First-principles data

Task: estimate the r2SCAN ΔSCF on r2SCAN+rVV10 geometries result for an O atom (in HO2; bonded to H and O, and to La of the surface; donating an H bond to O) of the adsorbed product of the step OH* + H2O2 → OOH* + H2O on hydroxyl-covered hexagonal La2O3(0001) bearing 10.0 OH groups per square nanometer (adsorbate coverage of 0.83 per nm²) (remark: not checked against measurements; one of several forms of this termination; the surface is metastable, as it has a lower form; the product may have lower forms).
Answer: O 1s CLS, initial-state component, relative to O bonded to H and O in H2O2(g) -1.60 eV

Q: What does r2SCAN ΔSCF on r2SCAN+rVV10 geometries give for an O atom (in C4FeO4; bonded to C; one of 2 alike) of the adsorbed product of the step Fe(CO)5 → Fe(CO)4* + CO on hydroxylated m-HfO2(-111) with terminal and bridging OH coverages of 2.3 and 2.3 nm⁻² (adsorbate coverage of 0.76 per nm²) (remark: not checked against measurements; the product may have lower forms)?
A: The initial-state effect on the oxygen 1s binding-energy shift with respect to O bound to C in gas-phase Fe(CO)5, an average over 5 such atoms is -0.40 eV.

Task: estimate the r2SCAN ΔSCF on r2SCAN+rVV10 geometries result for an O atom (bonded to Mo) of intact adsorbed MoO2Cl2 on bare Si0.5Ge0.5(100), with buckled dimers (p(2×2)) (coverage 0.82 per nm²) (remark: not checked against measurements; one random arrangement of the alloy; at best metastable, as a reacted form is lower).
Answer: initial-state component of the O 1s binding energy shift with respect to O bound to Mo in gaseous MoO2Cl2 0.35 eV

Q: What does PBEsol ΔSCF on HSE06 geometries give for an O atom (bonded to 2 Si at 1.63 to 1.66 Å with an angle of 130°; 3.4 Å from the defect's centre; 0.8 Å into the amorphous SiO2 from the interface) at a Si dangling bond (backed by three Si) (charge 0; spin moment 1 μB; 0.8 Å into the Si0.75Ge0.25 from the interface) in a stack of SiO2 on Si0.75Ge0.25(001) strained to Si (remark: atoms' shifts narrowly missed their lab check; one small model of the interface; the alloy is an ordered stand-in)?
A: The O 1s chemical shift due to initial-state effects, relative to the same atom in the defect-free system is 0.00 eV and the contribution of final-state screening to the oxygen 1s XPS shift compared with the same atom without the defect is -0.03 eV.

Task: estimate the r2SCAN ΔSCF on r2SCAN+rVV10 geometries result for an O atom (in C5H14OSbSiTe; bonded to C and Sb; accepting an H bond from O) of the adsorbed product of the step O-Sb(OEt)2* + Te(SiMe3)2 → O-Sb(OEt)(Te(SiMe3))* + SiMe3(OEt) (earlier: Sb(OEt)3 binds at O-H and loses OEt as EtOH) on α-cristobalite SiO2(101) slab with single (Q3) silanols at a coverage of 4.9 nm⁻² (adsorbate coverage of 0.61 per nm²) (remark: not checked against measurements; the product may have lower forms).
Answer: initial-state part of the O 1s shift (relative to O bonded to C and Sb in gaseous Sb(OEt)3) 1.04 eV